According to RPBE//rev-vdW-DF2, Ta((CH3)3CN)(NH2) adsorbed on N-terminated ε-TaN(10-11) (remark: the same calculation in rev-vdW-DF2 missed its lab check) has a ΔEf [Ta(s), CH₄(g), NH₃(g), H₂(g) reference] of 1.94 eV.